When HfRuSi(010) surface (No. 62) (4.0 Å thick film) is calculated with HSEsol, the vacuum work function is 4.4 eV. We ran optB86b-vdW on a Bi_{Mo} center (next to 5 S and 1 Se) in Mo2V2S7Se (No. 1) (1 in every 4 substituted) and found that its density of electronic states g(E) within roughly 0.4 eV on either side of the Fermi level is 0.533 states/eV per atom.